{"formula": "the reaction SiH3CH3* → CH3* + SiH3* on Ru/Si-terminated CsCl-type RuSi(110) precovered with 13.4 O per nm²", "case": "0.97 nm² cell", "xc": "harmonic transition-state theory on RPBE//rev-vdW-DF2", "remark": "the surface itself rearranges; the layer rearranges into a lower form than its reference; it may split as it lands; the layer has a lower arrangement that the search missed; counts from the reactant's rearranged layer; the top may be too high, as its layer is in a higher form than the reactant's; may include a further rebuilding of the surface; the reactant is unbound in this method, so this means little", "log10 of the forward rate constant in s⁻¹ (200 °C)": -38.8, "log10 of the forward rate constant in s⁻¹ (300 °C)": -30.2, "log10 of the forward rate constant in s⁻¹ (400 °C)": -24.1}